Calculated properties

AgCd2AlTe4 [I-42m], vanadium replacing Al by the study of a defect (r2SCAN+rVV10, against HSE06's band edges) -> defect's formation energy in mid-gap, under the growth that favours it 0.91 eV
In2Se5 [C2/m], As replacing Se by the study of a defect (r2SCAN+rVV10, against HSE06's band edges) -> defect's formation energy in mid-gap, under the growth that favours it 0.17 eV
Sr2Sc2O5 [C2/m], K replacing Sr by the study of a defect (r2SCAN, against HSE06's band edges, with one trapped carrier's self-interaction removed) -> defect's formation energy in mid-gap, under the growth that favours it -0.41 eV
CuCd2GaTe4 [I-42m], Na replacing Cd by the study of a defect (r2SCAN, against HSE06's band edges) -> defect's formation energy in mid-gap, under the growth that favours it 0.43 eV
Cu3Ga3Te4Se2 [C2], Cr replacing Cu by the study of a defect (r2SCAN+rVV10, against HSE06's band edges) -> defect's formation energy in mid-gap, under the growth that favours it 1.22 eV
Na3B5O8S [P2_1/c], H interstitial by the study of a defect (r2SCAN, against HSE06's band edges) -> defect's formation energy in mid-gap, under the growth that favours it 1.39 eV
Ag2BeSiS4 [I-4], N interstitial by the study of a defect (r2SCAN, against HSE06's band edges) -> defect's formation energy in mid-gap, under the growth that favours it 3.15 eV, interstitial's formation energy in mid-gap, from its element 2.12 eV
CuNbO3 [C2/m], Ni replacing Cu by the study of a defect (r2SCAN, against HSE06's band edges) -> defect's formation energy in mid-gap, under the growth that favours it 1.68 eV